Simulation summary

harmonic transition-state theory on r2SCAN+rVV10//rev-vdW-DF2 gives CH2CHCHC* dissociation to CHCHCHC* + H* on the (110) face of the γ phase of TiAl, Al-terminated (remark: the same calculation in rev-vdW-DF2 missed its lab check on barriers; the slab's lower magnetic state isn't used) a log10 k_fwd (s⁻¹) at 200 °C of 7.8, a log10 k_fwd (s⁻¹) at 300 °C of 8.7, a log10 k_fwd (s⁻¹) at 400 °C of 9.4 and a lg(k_rev/s⁻¹) at 300 °C, site-normalised, unit coverages of 0.9.
harmonic transition-state theory on RPBE//rev-vdW-DF2 gives the reaction HI* + Cl* → HCl* + I* on Cu(111) (remark: no saddle, as the path falls straight to the products) a lg(k_f/s⁻¹) at 200 °C, site-normalised, unit coverages of 12.3, a lg(k_f/s⁻¹) at 300 °C, site-normalised, unit coverages of 12.1, a lg(k_f/s⁻¹) at 400 °C, site-normalised, unit coverages of 12.0 and a lg(k_rev/s⁻¹) at 300 °C, site-normalised, unit coverages of 5.6.
harmonic transition-state theory on rev-vdW-DF2 gives the reaction MoF6* → MoF5* + F* on Si-terminated tetragonal MoSi2(112) precovered with 16.9 Si per nm² (1.24 nm² cell) (remark: this method missed its lab check on clean surfaces' barriers; the layer rearranges into a lower form than its reference; the layer has a lower arrangement that the search missed; the surface itself rearranges; counts from the reactant's rearranged layer; only an estimate, as no saddle converged; further bonds break past the saddle) a log10 k_fwd (s⁻¹) at 200 °C of 12.1, a log10 k_fwd (s⁻¹) at 300 °C of 12.3 and a log10 k_fwd (s⁻¹) at 400 °C of 12.4.
harmonic transition-state theory on RPBE//rev-vdW-DF2 gives the reaction N2* → 2 N* on Mo(110) precovered with 16.9 Si per nm² (1.12 nm² cell) (remark: the barrier may be too high, as the path starts above the reactants' lowest state; a lower path, on which other bonds change too, may exist) a log10 k_fwd (s⁻¹) at 200 °C of -12.1, a log10 k_fwd (s⁻¹) at 300 °C of -8.5, a log10 k_fwd (s⁻¹) at 400 °C of -5.9, a lg(k_rev/s⁻¹) at 300 °C, site-normalised, unit coverages of -11.8 and a log10 of the reactive sticking probability at 300 °C of -22.2.
harmonic transition-state theory on r2SCAN+rVV10//rev-vdW-DF2 predicts that the surface reaction CH3N_ads → CH3_ads + N_ads on single-crystal Ru(10-15) (remark: the same calculation in rev-vdW-DF2 missed its lab check on barriers) has a log10 k_fwd (s⁻¹) at 200 °C of -0.3, a log10 k_fwd (s⁻¹) at 300 °C of 2.1, a log10 k_fwd (s⁻¹) at 400 °C of 3.8 and a lg(k_rev/s⁻¹) at 300 °C, site-normalised, unit coverages of -4.5.
harmonic transition-state theory on rev-vdW-DF2 predicts that the elementary step C2H2* → CHC* + H* over the silicon-terminated (021) facet of C49-phase TiSi2 (axis convention a < c < b) (remark: this method missed its lab check on barriers) has a log10 k_fwd (s⁻¹) at 200 °C of 9.4, a log10 k_fwd (s⁻¹) at 300 °C of 10.1, a log10 k_fwd (s⁻¹) at 400 °C of 10.5, a lg(k_rev/s⁻¹) at 300 °C, site-normalised, unit coverages of 9.5 and a log10 of the reactive sticking probability at 300 °C of 0.0.
harmonic transition-state theory on RPBE//rev-vdW-DF2 gives the SiH2F2_ads → SiH2F_ads + F_ads step on the Ru/Si-terminated surface of CsCl-type RuSi(110) (remark: it probably has a faster way to split) a log10 k_fwd (s⁻¹) at 200 °C of -0.5, a log10 k_fwd (s⁻¹) at 300 °C of 1.8, a log10 k_fwd (s⁻¹) at 400 °C of 3.5, a lg(k_rev/s⁻¹) at 300 °C, site-normalised, unit coverages of 7.4 and a log10 of the reactive sticking probability at 300 °C of -6.9.
harmonic transition-state theory on optB88-vdW//rev-vdW-DF2 gives the surface reaction CH3CH2CH2CH3_ads → CH3CH2CH2CH2_ads + H_ads on single-crystal Rh(111) (remark: the same calculation in rev-vdW-DF2 missed its lab check on barriers) a log10 k_fwd (s⁻¹) at 200 °C of 5.7, a log10 k_fwd (s⁻¹) at 300 °C of 6.8, a log10 k_fwd (s⁻¹) at 400 °C of 7.7, a lg(k_rev/s⁻¹) at 300 °C, site-normalised, unit coverages of 8.0 and a log10 of the reactive sticking probability at 300 °C of -3.1.
harmonic transition-state theory on RPBE//rev-vdW-DF2 gives the reaction SiF* → F* + Si* on Si-terminated MnP-type RhSi(011) (axes b < a < c) a log10 k_fwd (s⁻¹) at 200 °C of 3.8, a log10 k_fwd (s⁻¹) at 300 °C of 5.3, a log10 k_fwd (s⁻¹) at 400 °C of 6.4 and a lg(k_rev/s⁻¹) at 300 °C, site-normalised, unit coverages of 2.9.
harmonic transition-state theory on RPBE//rev-vdW-DF2 gives the elementary step SiH3SiH2SiH2* → SiH3SiH2* + SiH2* on Si-terminated IrSi(011) (b < a < c setting) (remark: an adsorbate has partly split; a lower path, on which other bonds change too, may exist) a log10 k_fwd (s⁻¹) at 200 °C of 6.1, a log10 k_fwd (s⁻¹) at 300 °C of 7.4, a log10 k_fwd (s⁻¹) at 400 °C of 8.4 and a lg(k_rev/s⁻¹) at 300 °C, site-normalised, unit coverages of -1.2.
harmonic transition-state theory on optB88-vdW//rev-vdW-DF2 gives the reaction Hf(N(CH3)2)(NH2)* → Hf(HN(CH3)2)(NH)* on Hf/N-terminated HfN(100) (remark: the same calculation in rev-vdW-DF2 missed its lab check on barriers; the program warned about an electronic state) a log10 k_fwd (s⁻¹) at 200 °C of -7.8, a log10 k_fwd (s⁻¹) at 300 °C of -3.9, a log10 k_fwd (s⁻¹) at 400 °C of -1.3 and a common logarithm of the rate constant of the back reaction in s⁻¹ at 300 °C of 5.3.
harmonic transition-state theory on r2SCAN+rVV10//rev-vdW-DF2 gives the reaction Ir(MeCp)(cod)* + H* → Ir(cod)* + MeCpH* on Ir(211) (MeCpH: 1-methylcyclopentadiene, cod: 1,5-cyclooctadiene) (remark: the same calculation in rev-vdW-DF2 missed its lab check on barriers; a much lower path may exist) a lg(k_f/s⁻¹) at 200 °C, site-normalised, unit coverages of -3.1, a lg(k_f/s⁻¹) at 300 °C, site-normalised, unit coverages of -0.2, a lg(k_f/s⁻¹) at 400 °C, site-normalised, unit coverages of 1.9 and a lg(k_rev/s⁻¹) at 300 °C, site-normalised, unit coverages of -11.2.
harmonic transition-state theory on rev-vdW-DF2 predicts that the Al-terminated Al3Ta(110) surface reaction Cp → cyclo[CCHCHCHCH] + H (all species adsorbed) (remark: this method missed its lab check on barriers) has a log10 k_fwd (s⁻¹) at 200 °C of -2.2, a log10 k_fwd (s⁻¹) at 300 °C of 0.4, a log10 k_fwd (s⁻¹) at 400 °C of 2.2 and a lg(k_rev/s⁻¹) at 300 °C, site-normalised, unit coverages of 7.4.
harmonic transition-state theory on rev-vdW-DF2 predicts that the dissociation of adsorbed SiFI into adsorbed SiI and F on the Ni/Si-terminated NiSi(111) surface (remark: this method missed its lab check on barriers; the surface itself rearranges; an adsorbate has partly split) has a log10 k_fwd (s⁻¹) at 200 °C of 3.0, a log10 k_fwd (s⁻¹) at 300 °C of 4.7 and a log10 k_fwd (s⁻¹) at 400 °C of 5.9.
harmonic transition-state theory on optB88-vdW//rev-vdW-DF2 gives the reaction NH3* + Cl* → NH2* + HCl* on the Al/Co-terminated CoAl(110) surface (remark: the same calculation in rev-vdW-DF2 missed its lab check on barriers) a lg(k_f/s⁻¹) at 200 °C, site-normalised, unit coverages of -3.9, a lg(k_f/s⁻¹) at 300 °C, site-normalised, unit coverages of -1.0, a lg(k_f/s⁻¹) at 400 °C, site-normalised, unit coverages of 1.0 and a lg(k_rev/s⁻¹) at 300 °C, site-normalised, unit coverages of 10.2.
harmonic transition-state theory on rev-vdW-DF2 predicts that the fragmentation CH2C(C)CH2(a) → CH2CC(a) + CH2(a) on (10-11)-oriented ε-TaN with nitrogen termination (remark: this method missed its lab check on barriers) has a log10 k_fwd (s⁻¹) at 200 °C of -1.4, a log10 k_fwd (s⁻¹) at 300 °C of 1.2, a log10 k_fwd (s⁻¹) at 400 °C of 3.1 and a lg(k_rev/s⁻¹) at 300 °C, site-normalised, unit coverages of -7.2.